First-principles data

| Crystal | System | Method | Remark | Result |
|---|---|---|---|---|
| low quartz (SiO<sub>2</sub>) | complex of C incorporated on the O sublattice and S incorporated on the O sublattice, in its lowest form at each charge | DFT-r2SCAN | not checked against measurements | defect relaxation volume for q = 0 14.5 Å3; formation energy sensitivity to equibiaxial tensile strain in the (001) plane for the defect with charge 0, ∂E<sub>form</sub>/∂ε -33 meV/%; minimum ∂E<sub>form</sub>/∂ε over orientations, uniaxial tension along [100] with lateral relaxation, charge state 0 -68 meV/%; dE_f/dε for uniaxial stress ∥ [100] (ε > 0 in tension, q = 0, max. over orientations) 17 meV/% |
| monoclinic HfO<sub>2</sub> | complex of S incorporated on the O sublattice and Ta incorporated on the Hf sublattice, in its lowest form at each charge | DFT-HSE06 | not checked against measurements | charge-state +1 relaxation volume, Fermi level pinned to the valence band edge 1.0 Å3; relaxation volume ΔV<sub>rel</sub> of the +1 charge state, Fermi energy at the conduction band edge 1.1 Å3; biaxial strain coefficient of the formation energy ((001) plane, tensile strain positive) in charge state +1, Fermi energy at the valence-band maximum -187 meV/%; strain derivative of the defect formation energy under uniaxial tension along [100], charge state +1, Fermi level at the VBM 37 meV/% |
| Mg1 O1 | Ni incorporated on the Mg sublattice, in its lowest form at each charge | DFT-r2SCAN | not checked against measurements | charge-state -1 relaxation volume, Fermi level pinned to the valence band edge 3.8 Å3; relaxation volume ΔV<sub>rel</sub> of the -1 charge state, Fermi energy at the conduction band edge -6.0 Å3 |
| α-quartz GeO<sub>2</sub> | Mg incorporated on the Ge sublattice, in its lowest form at each charge | DFT-r2SCAN | not checked against measurements | charge-state -2 relaxation volume, Fermi level pinned to the valence band edge 5.7 Å3; relaxation volume ΔV<sub>rel</sub> of the -2 charge state, Fermi energy at the conduction band edge -7.7 Å3; biaxial strain coefficient of the formation energy ((001) plane, tensile strain positive) in charge state -2, Fermi energy at the valence-band maximum -39 meV/%; dE_f/dε for uniaxial stress ∥ [100] (ε > 0 in tension, q = -2, E<sub>F</sub> = E<sub>VBM</sub>, min. over orientations) -21 meV/%; upper limit over orientations of the formation energy vs. tensile strain slope, uniaxial stress along [100], charge -2, Fermi energy at the valence band edge 3 meV/% |